Calculated properties

A nanosheet of vanadium(IV) sulfide (+0.75% uniaxial strain along the shortest lattice vector) was studied in LDA, where its magnetic moment per atom equals 0.0 μB/atom.
Within r²SCAN+SOC, tetragonal Ru₂YP₂ (I4/mmm, tetragonal) (ε_[001] = +1%, uniaxial) is found to have an average DOS within approximately ±0.2 eV of the Fermi level of 0.345 states/eV per atom, a strain energy per atom of 0.915 meV atom⁻¹ and a uniaxial stress σ (positive in tension) of 1.874 GPa.
Within r²SCAN+rVV10, cubic CdAg (Pm3̄m, cubic) is found to have a calculated band gap E_g of 0.0 eV. In the lab, it shows a band gap of 0 eV (metallic, no gap).
Within r2SCAN, Al (Fm-3m) is found to have an average DOS within approximately ±0.2 eV of the Fermi level of 0.356 states/eV per atom, an arithmetic mean of the Voigt and Reuss shear moduli of 44.82 GPa, a Young's modulus (Voigt–Reuss–Hill average) of 115.9 GPa, an energy difference ΔE with respect to the P63/mmc phase of -17.94 meV atom⁻¹, a Poisson's ratio (Voigt–Reuss–Hill average) of 0.293 and a polycrystalline longitudinal elastic wave velocity v_l of 7.363 km/s. In the lab, it shows a shear modulus of 26 GPa (bulk), a Young's modulus of 70 GPa (bulk), a Poisson's ratio of 0.355 (298 K) and a longitudinal speed of sound of 6.4 km/s (plate (bulk) velocity).
monoclinic NiPtPd₂Fe₄ (C2/m, monoclinic) was studied in MACE-MPA-0 (machine-learned potential), where its lowest optical phonon frequency at Γ (imaginary shown as negative) equals 70.56 cm-1.
A sheet of WMoS2Se2 was studied in PBEsol, where its a equals 3.204 Å, its cell parameter along the b axis equals 5.547 Å, its nearest-neighbor distance averaged over all atoms equals 2.434 Å, its height difference Δz between the highest and lowest atoms equals 3.370 Å, its minimum first-shell coordination distance d_min of W equals 2.400 Å and its longest W bond length in the first coordination shell equals 2.520 Å.
tetragonal ZrHfSr₂O₆ (P4/mmm, tetragonal) was studied in revPBE (remark: doubtful: it includes the strain energy of another functional's geometry), where its E_form equals -3.3 eV atom⁻¹.
Within PBE, TaNbP2 (C2) (+1% biaxial strain in the (010) plane) is found to have a longest Nb bond length in the first coordination shell of 2.564 Å and a strain component in the direction normal to (010) of -0.879 %.